DFT results

interstitial H near the Si(001)/HfSiO4 interface, d = 0.2 Å into a-HfSiO4 from interface #1, Si(001) (upper face)/HfSiO4, CN = 1 (to Si) for q = +1, CN = 1 (to Si) for q = -1 by r²SCAN (remark: one site in one model; one charge is only metastable; not converged with the cell's size; its depth differs with its charge; the same calculation in HSE06 missed its lab check) => (+1/-1) charge transition level above the Si VBM 0.96 eV
amorphous TiO2, reaction Ti-O + HCl → Ti-Cl + H-O of one molecule with one Ti-O bond, at one 2.02 Å bond picked as typical, with the attacked Ti bonded to 6 O, and the leaving O to 3 Ti at angles of 101° and 138° to the bond by r²SCAN+rVV10 (remark: a learned potential made the glass; other bonds change too; the molecule splits at another bond first; the attacked bond doesn't fully break) => ZPE correction to the reaction energy (from the gas-phase molecule and pristine glass) 0.16 eV
hexagonal NbN (#187), vacancy-assisted Pt migration, replacing niobium, with a niobium-site vacancy as its partner by r²SCAN (remark: this method missed its lab check) => extrinsic diffusion activation energy (fixed vacancy concentration) 2.12 eV
cubic ordered Ga0.25Al0.75P (#215), Ba_Ga center, ordered alloy by DD-RSH-CAM (remark: this method missed its lab check on levels) => zero-phonon line for electron capture in charge state 0 1.37 eV, reorganization energy for electron capture by the q = 0 defect 0.29 eV, average phonon energy for electron capture in charge state 0 26 meV, classical electron capture barrier for charge state 0 1.00 eV, PL band maximum ħω_max for radiative capture of a CBM electron in charge state 0 1.08 eV, emission FWHM at 300 K for electron capture in charge state 0 0.30 eV